Computed values

According to DFT (r2SCAN), Pd$_4$Se (space group #114) has a top edge of the filled d states of -0.87 eV.